{"formula": "tetragonal Pt₄Ag₂InGa intermetallic", "sg": "P4/mmm", "case": "1/1 SL", "xc": "r2SCAN", "density [g/cm³]": 15.18, "average nearest-neighbor distance [Å]": 2.747, "a-axis lattice constant [Å]": 2.943, "lattice parameter c [Å]": 14.91, "average distance between Ga and its 12 nearest neighbours [Å]": 2.719, "average distance between In and its 12 nearest neighbours [Å]": 2.848}
{"formula": "Mn2VSi", "sg": "F-43m", "xc": "PBEsol", "remark": "doubtful", "atomic volume [Å3/atom]": 11.4}
{"formula": "D022 Ni₃V", "xc": "RPA@PBEsol", "remark": "doubtful: it includes the strain energy of another functional's geometry", "ΔHf [eV/atom]": -0.21}
{"formula": "monoclinic AsGa₂P", "sg": "Cm", "xc": "r2SCAN", "atomic volume [Å3/atom]": 21.5}
{"formula": "rhombohedral SeTe₃Zn₄", "sg": "R3m", "xc": "r2SCAN", "me* [m_e]": 0.14}
{"formula": "SrCaF4", "sg": "P4/nmm", "case": "4 + 4 superlattice", "xc": "r2SCAN", "atomic volume [Å3/atom]": 14.8}
{"formula": "Cs2AuCuTeSe", "sg": "C2/m", "case": "2 + 2 superlattice", "xc": "HSE06", "atomic volume [Å3/atom]": 42.2}
{"formula": "trigonal magnesium zinc sulfide MgZnS₂", "sg": "P3m1", "case": "2/2 SL", "xc": "r2SCAN", "me* [m_e]": 0.23}
{"formula": "orthorhombic Hf₃Zr₃Ru₄Ir₂ intermetallic", "sg": "Pmma", "case": "2/2 SL", "xc": "SevenNet-0 (machine-learned potential)", "atomic volume [Å3/atom]": 17.6}
{"formula": "tetragonal Cu₃Sn intermetallic", "sg": "I4/mmm", "expt.": "Cu3Sn (ε): formation enthalpy -33 kJ/mol (298 K)", "xc": "r²SCAN+D3(BJ)", "remark": "doubtful: it includes the strain energy of another functional's geometry", "ΔHf [eV/atom]": 0.05}
{"formula": "NiO2", "case": "sheet", "xc": "rVV10", "conduction band minimum below the vacuum level [eV]": 7.03}
{"formula": "triclinic lanthanum silver gold oxide La₂AgAuO₄", "sg": "P1̄", "case": "1/1 SL", "xc": "SevenNet-0+D3(BJ) (machine-learned potential)", "K0 [GPa]": 96}
{"formula": "cubic Co₃Al intermetallic", "sg": "Fm3̄m", "xc": "PBEsol", "atomic volume [Å3/atom]": 11.1}
{"formula": "orthorhombic tantalum iridium phosphide TaIrP", "sg": "Pnma", "xc": "HSE06", "remark": "doubtful: it includes the strain energy of another functional's geometry", "ΔHf [eV/atom]": -0.82}
{"formula": "NaAgCd2In2S6", "sg": "Pm", "case": "1 + 1 superlattice", "xc": "PBEsol", "calculated Eg [eV]": 0.29}
{"formula": "orthorhombic Mg₅Y intermetallic", "sg": "Cmmm", "xc": "PET-OMat-S (machine-learned potential)", "ΔHf [eV/atom]": -0.05}